Calculated properties

In8Ge2Sb4SeS (Amm2) / r2SCAN meta-GGA / energy of mixing from In4GeSb2Se and In4GeSb2S in the I-42m structure 0.814 meV/atom